We ran DFT (r2SCAN) on Sr2PdCuGa4 (001) (Amm2, #38) (Sr termination above 2 Ga and Pd and, on the other side, Sr termination above 2 Ga) and found that its surface energy averaged over both terminations is 0.72 J/m^2 and its average of the principal surface stresses (mean of both faces, tension positive) is 0.4 N/m.